r2SCAN+rVV10 gives a full inhibitor layer of (diethylamino)trimethylsilane (bound by SiMe3(NEt2) → SiC7H18N* + ½ H2) on pristine W(110) (in-plane cell area 1.48 nm², areal density of 2.0 molecules/nm²) a mean d_Si-W at the adsorbate-surface interface of 3.15 Å, a mean d_C-W at the adsorbate-surface interface of 2.38 Å, a mean d_N-W at the adsorbate-surface interface of 2.46 Å, an average Bader charge on each molecule's largest adsorbed fragment of -0.72 e and a shift in the slab cell's dipole moment on inhibitor coverage, relative to the uninhibited surface (positive end towards vacuum counted as positive) of 1.73 e Å.